[r2SCAN] a-InGaZnO4 at a low density of 4.75 g/cm³, O atom (bonded to 1 In, 1 Ga and 2 Zn; 3.40 Å from the defect) at an O vacancy holding one H (charge +1; as H on metal; the missing O was bonded to 1 Ga and 2 Zn; nearest metals Ga at 1.8 Å, Zn at 2.1 Å, Zn at 2.8 Å, In at 3.1 Å and Ga at 3.7 Å) (remark: not checked against measurements; a learned potential made the glass; without the cell's charged background, about 0.2 eV higher per unit of positive charge; with the core hole its sign may differ): initial-state oxygen 1s core-electron binding energy minus its mean value in the film without defects = 0.28 eV, initial-state contribution to the O 1s binding energy shift, referenced to the same atom with no defect present = 0.07 eV